DFT results

Compound, Space group, Method, max. atomic moment [μB], Saturation magnetic polarisation Js [T], abs(P(EF)) [%], Energy of the lowest non-ferromagnetic order relative to the ferromagnetic state [meV per magnetic atom]
Gd3SnO, Pnma, r²SCAN, 7.22, 2.41, 51, 22